First-principles data

orthorhombic BaNaBr₃ (space group Pnma, No. 62) by DFT (r2SCAN) => mass density 4.10 g/cm3, decomposition energy ΔEd (compound minus competing phases) 18 meV/atom, cohesive energy Ec 3.65 eV atom⁻¹